DFT results

LDA on r²SCAN+rVV10 geometries run on free-standing fluorite-type CeO₂ (Fm-3m) nanosheet with (111) faces and 5 cation layers, surface loading of 3 NH₃ for every 51 Å² of each face (remark: not checked against measurements) finished: surface energy σ (mean of both faces, relative to the crystal and free NH3 at 0 K) = 0.3 J m-2, relative energy with respect to bulk fluorite (Fm-3m) and gas-phase NH₃ at 0 K = 94.2 meV per cation, mean NH₃ uptake energy per molecule, relative to the adsorbate-free film (negative if downhill) = -0.768 eV
LDA on rescaled PBEsol geometries run on cobalt (P6₃/mmc), (31̄2̄0)-oriented surface, vicinal, unreconstructed, terrace plane: (101̄0), terrace termination: short d12, edge termination: lowest PBEsol energy, min. CN: 7 (Co) (remark: not checked against measurements) finished: surface energy σ = 3.2 J m-2 [experiment: Co (Fm-3m): mean surface energy 2.282 J/m² (high temperature, near melting point)]
r²SCAN+rVV10 run on 2-cation-layer free-standing (0001) slab of hexagonal wurtzite AlN (P63mc), (2×2) surface cell, OH⁻ on the positive face and H⁺ on the negative face, 3 of each added per 33 Å² (remark: not checked against measurements; it may have no barrier to the lower form; only metastable) finished: surface energy σ (mean of both faces, relative to the crystal and free H2O at 0 K) = 0.1 J m-2, energy above the bulk hexagonal wurtzite phase (P63mc) plus free H₂O at 0 K = 74.8 meV per cation, excess energy over the most stable geometry identified for the same slab = 160 meV per cation
LDA on rescaled PBEsol geometries run on iridium (Fm3̄m), (11 9 1̄) face, non-reconstructed, misoriented from the (110) plane (remark: not checked against measurements) finished: surface energy σ = 3.5 J m-2